Simulation summary

Crystal	Symmetry	System	Method	Mean outward shift of the defect site's first shell of neighbours [Å]	Largest shift of a host atom [Å]
ordered InP0.5As0.25Sb0.25	R3m, rhombohedral	neutral antisite antimony on the indium sublattice (next to 1 P and 3 Sb), supercell of 32 atoms	r²SCAN	0.127	0.195